Calculated properties

r2SCAN+rVV10 run on clean (111) facet of bixbyite-structured In₂O₃, Cl atom (in Cl3Si; bonded to Si; Cl-Si 2.01 Å; one of 2 alike) of reacted SiCl4 (split into Cl3Si (on O) and Cl (on In)), coverage = 0.56/nm2 (remark: other products may be lower) finished: vertical distance above the highest heavy atom of the adsorbate-free surface = 2.9 Å